DFT results

The (210) surface of pyrite-type SnN2 was studied in r²SCAN+rVV10, where its surface energy equals 2.08 J m-2.
The (210) surface of MnP-type MoAs was studied in r²SCAN, where its surface energy equals 1.40 J m-2.
The (010) surface of PbHfO4 (space group Cmmm) was studied in r²SCAN+rVV10, where its surface energy equals 1.12 J m-2.
The (110) surface of MgSb2O6 (space group P4_2/mnm) was studied in r²SCAN+rVV10, where its surface energy equals 1.62 J m-2.
Within r²SCAN, the (11-1) surface of Zr5Al13Ge2 (space group C2/m) is found to have a surface energy of 1.73 J m-2.
Within r²SCAN+rVV10, the (101) surface of PbLu2Se4 (space group Pnma) is found to have a surface energy of 0.76 J m-2.
Within r²SCAN, the (101) surface of CaHfN2 (space group I4_1/amd) is found to have a surface energy of 1.10 J m-2.
The (01-1) surface of Ga2Al5IrO12 (space group P-1) was studied in r²SCAN, where its surface energy equals 1.53 J m-2.
The (010) surface of ThMo2O8 (space group P2_1/c) was studied in r²SCAN (remark: perhaps lowered by a distortion), where its surface energy equals 0.51 J m-2.
The (110) surface of Ti8C2N5 (space group Immm) was studied in r²SCAN, where its surface energy equals 1.74 J m-2.
The (100) surface of ordered GaSb0.2As0.8 (space group P2_1) was studied in r²SCAN+rVV10, where its surface energy equals 0.71 J m-2.
The (10-11) surface of h-ZrRuP (space group P-62m) was studied in r²SCAN, where its surface energy equals 2.05 J m-2.
Experiment gives Al2O3 (phase not stated) a mean surface energy of 0.905 J/m² (face). Within GGA-PBEsol, the (111) surface of Al2O3 (space group C2/c) is found to have a surface energy of 1.44 J m-2.
Within r²SCAN+rVV10, the (20-21) surface of Sr5Pt9P7 (space group P-6) is found to have a surface energy of 1.07 J m-2.
Within r²SCAN, the (11-20) surface of wurtzite BeSe (space group P63mc) is found to have a surface energy of 0.50 J m-2.
The (101) surface of CePt12 (space group I4/mmm) was studied in GGA-PBEsol, where its surface energy equals 1.52 J m-2.